First-principles data

Crystal	System	Method	Remark	Result
stack of MoS2, MoS2 and WS2 (bottom to top) in AbA BcB AbA stacking	registry given bottom first, anions in caps, strained to a shared lattice constant a	r²SCAN+rVV10	not checked against measurements	VBM at Γ relative to the vacuum level above -5.485 eV; proportion of the valence-band-edge state localised in layer 1 from the bottom 14 %; proportion of the valence-band-edge state localised in layer 2 from the bottom 55 %; proportion of the valence-band-edge state localised in layer 3 from the bottom 31 %; energy of the conduction band bottom at K with the top-side vacuum level set to zero -4.356 eV; proportion of the conduction-band-edge state localised in layer 1 from the bottom 100 %
a 4-layer stack of MoS2 in AbA BcB AbA BcB stacking	sites lettered from the bottom, anions in capitals	optB86b-vdW	not checked against measurements	vacuum-aligned VBM (upper-side vacuum) -5.546 eV; vacuum-aligned CBM (top-side vacuum reference) -4.523 eV
parallel-aligned InSe homobilayer with AbbA-BccB stacking order	biaxially strained by -2%, stacking written from the bottom layer up, anion sites capitalized	HSE06 on r²SCAN+rVV10 geometries	not checked against measurements	vacuum-aligned VBM (upper-side vacuum as zero, at 0.19 of the Γ-to-K path) -6.293 eV; proportion of the valence-band-edge state localised in layer 1 from the bottom 50 %; proportion of the valence-band-edge state localised in layer 2 from the bottom 50 %; conduction band edge at Γ with respect to the vacuum level above the slab -4.044 eV; proportion of the conduction-band-edge state localised in layer 1 from the bottom 49 %; proportion of the conduction-band-edge state localised in layer 2 from the bottom 51 %
antiparallel bilayer HfS2 with AbC AcB stacking	at 1 GPa vertical pressure, sites listed from the bottom up, capitals for anions	rev-vdW-DF2	not checked against measurements	vacuum-aligned VBM (upper-side vacuum) -6.458 eV; vacuum-aligned CBM (top-side vacuum reference) -5.343 eV
4-layer MoSe2 with AbA BcB CaC AcA stacking	stacking notation starts at the bottom, capitals mark anions	rev-vdW-DF2	not checked against measurements	vacuum-aligned VBM (upper-side vacuum) -5.266 eV; vacuum-aligned CBM (top-side vacuum reference) -4.335 eV
van der Waals heterostructure of monolayer GaS on polar monolayer Ga2S3 (α-In2Se3 structure)	(1×1)/(1×1) heterostructure, polar layer lattice-matched by strain and polarized away from the GaS on its six-coordinate side	optB86b-vdW	not checked against measurements	vacuum-aligned VBM (upper-side vacuum) -6.307 eV; vacuum-aligned CBM (top-side vacuum reference) -5.082 eV
AcBbA BcCaB-stacked α-In2Se3 bilayer with the fourfold-coordinated sides facing inward	biaxially strained by -1%, stacking written from the bottom layer up, anion sites capitalized	HSE06 on r²SCAN+rVV10 geometries	not checked against measurements; a layer's own planes slip at some shifts, so it may keep its form only by symmetry	vacuum-aligned VBM (top-side vacuum, at fractional distance 0.26 from Γ to M) -6.889 eV; proportion of the valence-band-edge state localised in layer 1 from the bottom 15 %; proportion of the valence-band-edge state localised in layer 2 from the bottom 85 %; conduction band edge at Γ with respect to the vacuum level above the slab -5.579 eV; proportion of the conduction-band-edge state localised in layer 1 from the bottom 49 %; proportion of the conduction-band-edge state localised in layer 2 from the bottom 51 %
monolayer NbOI2 in the NbOI2-type structure	at +2% strain along the metal-oxygen chain axis with the other axis held, relaxed from a polar start	PBEsol	not checked against measurements	vacuum-aligned VBM (upper-side vacuum) -5.242 eV; vacuum-aligned CBM (top-side vacuum reference) -4.357 eV
parallel bilayer of MgCl2 on H-MoTe2 in AbA BcA stacking	registry given bottom first, anions in caps, strained to a shared lattice constant a	optB86b-vdW	not checked against measurements	vacuum-aligned VBM (upper-side vacuum) -4.907 eV; vacuum-aligned CBM (top-side vacuum reference) -3.828 eV
5-layer stack of BN in Ab Bc Ab Bc Ab stacking	stacking notation starts at the bottom, capitals mark anions	r²SCAN+rVV10	not checked against measurements	VBM at K relative to the vacuum level above -6.091 eV; proportion of the valence-band-edge state localised in layer 1 from the bottom 48 %; proportion of the valence-band-edge state localised in layer 2 from the bottom 0.00 %; proportion of the valence-band-edge state localised in layer 3 from the bottom 4 %; proportion of the valence-band-edge state localised in layer 4 from the bottom 0.00 %; proportion of the valence-band-edge state localised in layer 5 from the bottom 48 %
a parallel bilayer of PtSe2 on HfSe2 in AbC AbC stacking	sites lettered from the bottom, anions in capitals, strained to a common lattice	rev-vdW-DF2	not checked against measurements	vacuum-aligned VBM (upper-side vacuum) -5.714 eV; vacuum-aligned CBM (top-side vacuum reference) -5.285 eV
monolayer BN on a polar monolayer of α-In2Se3-type In2Te3	√3×√3 on 1×1 cells, rotated by 30°, the polar layer strained to fit, the polar layer's dipole towards BN, which lies on its fourfold side	rev-vdW-DF2	not checked against measurements	vacuum-aligned VBM (upper-side vacuum) -4.599 eV; vacuum-aligned CBM (top-side vacuum reference) -3.989 eV
bilayer of GaSe-type Ga2SSe (Se-Ga-Ga-S from the bottom) on H-MoTe2 in AbA BaaB stacking	registry given bottom first, anions in caps, strained to a shared lattice constant a	rev-vdW-DF2 with spin-orbit coupling	not checked against measurements	VBM at K relative to the vacuum level above -5.296 eV; proportion of the valence-band-edge state localised in layer 1 from the bottom 100 %; proportion of the valence-band-edge state localised in layer 2 from the bottom 0.00 %; energy of the conduction band bottom at K with the top-side vacuum level set to zero -4.447 eV; proportion of the conduction-band-edge state localised in layer 1 from the bottom 100 %; proportion of the conduction-band-edge state localised in layer 2 from the bottom 0.00 %
5-layer stack of WS2 in AbA BcB CaC AcA CbC stacking	stacking notation starts at the bottom, capitals mark anions	LDA	not checked against measurements	vacuum-aligned VBM (upper-side vacuum) -5.376 eV; vacuum-aligned CBM (top-side vacuum reference) -4.443 eV
antiparallel bilayer of GaS in AbbA CbbC stacking	stacking notation starts at the bottom, capitals mark anions	r²SCAN+rVV10	not checked against measurements	vacuum-aligned VBM (upper-side vacuum as zero, at 0.17 of the Γ-to-K path) -6.187 eV; proportion of the valence-band-edge state localised in layer 1 from the bottom 50 %; proportion of the valence-band-edge state localised in layer 2 from the bottom 50 %; E_CBM − E_vac(top) at 0.92 of the way from Γ to M -3.782 eV; proportion of the conduction-band-edge state localised in layer 1 from the bottom 50 %; proportion of the conduction-band-edge state localised in layer 2 from the bottom 50 %
a parallel bilayer of CdI2-type ZnCl2 on H-MoTe2 in AbA BcA stacking	sites lettered from the bottom, anions in capitals, strained to a common lattice	optB86b-vdW	not checked against measurements	vacuum-aligned VBM (upper-side vacuum) -4.940 eV; vacuum-aligned CBM (top-side vacuum reference) -3.797 eV
AbA-BcB-CbC-stacked MoSe2/WSe2/MoSe2 heterotrilayer (bottom layer first)	registry given bottom first, anions in caps, strained to a shared lattice constant a	rev-vdW-DF2 with spin-orbit coupling	not checked against measurements	VBM at K relative to the vacuum level above -5.137 eV; proportion of the valence-band-edge state localised in layer 1 from the bottom 1 %; proportion of the valence-band-edge state localised in layer 2 from the bottom 97 %; proportion of the valence-band-edge state localised in layer 3 from the bottom 2 %; CBM at 0.56 of Γ→K vs. vacuum (top surface) -4.220 eV; proportion of the conduction-band-edge state localised in layer 1 from the bottom 39 %
a bilayer of WSSe (Se-W-S from the bottom) on WSe2 in AbA BcB stacking	sites lettered from the bottom, anions in capitals, strained to a common lattice	optB86b-vdW	not checked against measurements	vacuum-aligned VBM (upper-side vacuum) -5.847 eV; vacuum-aligned CBM (top-side vacuum reference) -4.522 eV
van der Waals stack of 5 WSe2 sheets in the order AbA, BcB, AbA, CaC, AbA	stacking notation starts at the bottom, capitals mark anions	r²SCAN+rVV10	not checked against measurements	VBM at Γ relative to the vacuum level above -5.055 eV; proportion of the valence-band-edge state localised in layer 1 from the bottom 10 %; proportion of the valence-band-edge state localised in layer 2 from the bottom 40 %; proportion of the valence-band-edge state localised in layer 3 from the bottom 35 %; proportion of the valence-band-edge state localised in layer 4 from the bottom 13 %; proportion of the valence-band-edge state localised in layer 5 from the bottom 2 %
monolayer GaSe-type AlS on a polar monolayer of CuInP2S6	√3×√3 on 1×1 cells, rotated by 30°, the polar layer strained to fit, the polar layer's dipole away from GaSe-type AlS, which lies on its side without the Cu	rev-vdW-DF2	not checked against measurements	vacuum-aligned VBM (upper-side vacuum) -6.345 eV; vacuum-aligned CBM (top-side vacuum reference) -4.968 eV
an antiparallel bilayer of SnS2 on H-MoTe2 in AbA BaC stacking	sites lettered from the bottom, anions in capitals, strained to a common lattice	rev-vdW-DF2	not checked against measurements; rough, as the gap is nearly or fully closed	vacuum-aligned VBM (upper-side vacuum) -5.419 eV; vacuum-aligned CBM (top-side vacuum reference) -5.340 eV
2D GeS (monolayer, SnS prototype)	with -2% strain applied along armchair at constant zigzag lattice parameter, initialized polar and then relaxed	PBEsol with spin-orbit coupling	not checked against measurements	valence band maximum relative to the vacuum above (at 0.75 of the way from Γ to X) -4.469 eV; CBM at 0.80 of Γ→Y vs. vacuum (top surface) -3.338 eV
AbA CbC-stacked heterobilayer of Janus H-WSTe (S-W-Te from bottom to top) on MoSe2	registry given bottom first, anions in caps, strained to a shared lattice constant a	r²SCAN+rVV10	not checked against measurements	VBM at Γ relative to the vacuum level above -3.861 eV; proportion of the valence-band-edge state localised in layer 1 from the bottom 53 %; proportion of the valence-band-edge state localised in layer 2 from the bottom 47 %; CBM at 0.56 of Γ→K vs. vacuum (top surface) -3.061 eV; proportion of the conduction-band-edge state localised in layer 1 from the bottom 5 %; proportion of the conduction-band-edge state localised in layer 2 from the bottom 95 %
monolayer SnS in the SnS-type structure	εxx = εyy = +1%, geometry optimized from a polar structure	r²SCAN	not checked against measurements	vacuum-aligned VBM (upper-side vacuum) -5.064 eV; vacuum-aligned CBM (top-side vacuum reference) -3.080 eV